Simulation summary

- SiO2/Si(001), Si dangling bond (backed by three Si, a model of the Pb1 centre) near the interface, 0.6 Å into the Si from interface 2, total charge 0, reaction: Si• + H2 → Si-H + H: RPBE (remark: one path at one site in one model; the end is hardly a minimum; the products have a lower arrangement; the same calculation in HSE06 missed its lab check) energy of the final state relative to the neutral dangling bond alone and H2 in the gas 1.50 eV
- dangling bond on an As atom back-bonded to one As, one Ga and one In, near the interface between Al2O3 and In0.5Ga0.5As(001) terminated by As, 1.4 Å into the In0.5Ga0.5As from interface 2, the lower As-terminated (001) face of In0.5Ga0.5As against Al2O3, total charge 0, reaction: As• + H2 → As-H + H: RPBE (remark: one path at one site in one model; the released atom ends up bonded, not free; the end was held apart, and is no minimum; not checked against measurements) energy of the final state relative to the neutral dangling bond alone and H2 in the gas 1.03 eV
- C dangling bond back-bonded to three Si atoms near the interface of SiO2 on the polar (0001) and (000-1) faces of 4H-SiC, 0.8 Å into the 4H-SiC from interface 2, the C face, (000-1), of 4H-SiC against SiO2, total charge 0, reaction: C• + H2 → C-H + H: r²SCAN+rVV10 (remark: one path at one site in one model; the products have a lower arrangement; the same calculation in HSE06 missed its lab check) energy of the final state relative to the neutral dangling bond alone and H2 in the gas 0.29 eV
- N dangling bond with three Ga back bonds close to the interface of Al2SiO5 on (0001) GaN, 1.1 Å into the GaN from interface 2, the N face, (000-1), of GaN against Al2SiO5, total charge 0, reaction: N• + H2 → N-H + H: HISS (remark: one path at one site in one model; the released atom ends up bonded, not free; not checked against measurements) energy of the final state relative to the neutral dangling bond alone and H2 in the gas -0.28 eV, reaction energy from separated reactants to separated products -0.35 eV
- an N dangling bond (backed by two Si and one Ga) near the interface of Si3N4 on the polar faces of GaN, 1.1 Å into the amorphous Si3N4 from interface 1, the Ga face, (0001), of GaN against Si3N4, total charge 0, reaction: N• + H2 → N-H + H: HISS (remark: one path at one site in one model; the released atom ends up bonded, not free; an end point may not be fully relaxed; the path dips below its end; the products have a lower arrangement; not checked against measurements) energy of the final state relative to the neutral dangling bond alone and H2 in the gas 0.78 eV
- unsaturated bond on a Si atom bonded to three C atoms, close to the interface of Al2O3 on 4H-SiC(0001), 0.9 Å into the 4H-SiC from interface 1, the Si face, (0001), of 4H-SiC against Al2O3, total charge 0, reaction: Si• + H2 → Si-H + H: r2SCAN (remark: one path at one site in one model; the end was held apart, and is no minimum; the H2 is bound to the site; the same calculation in HSE06 missed its lab check) energy of the final state relative to the neutral dangling bond alone and H2 in the gas 1.10 eV
- Si dangling bond (backed by three Si) near the interface of HfO2/SiO2 on Si(001) (model 2), 0.6 Å into the Si from interface 1, the upper (001) face of Si against SiO2, total charge 0, reaction: Si• + H2 → Si-H + H: LC-ωPBE (remark: one path at one site in one model; the products have a lower arrangement; the same calculation in HSE06 missed its lab check) energy of the final state relative to the neutral dangling bond alone and H2 in the gas 0.96 eV
- N dangling bond with three Ga back bonds close to the interface of SiO2 on (1-100) GaN, 0.8 Å into the GaN from interface 1, total charge 0, reaction: N• + H2 → N-H + H: LC-ωPBE (remark: one path at one site in one model; the products have a lower arrangement; not checked against measurements) energy of the final state relative to the neutral dangling bond alone and H2 in the gas -0.29 eV